DFT results

According to DFT-r2SCAN, a-Fe45Co36Zr19 (remark: a learned potential made the glass) has a dens. of 7.800 g/cm³, a mean coordination of 12.565, an avg. bond length of 2.687 Å and a ΔE_form of -0.009 eV/atom.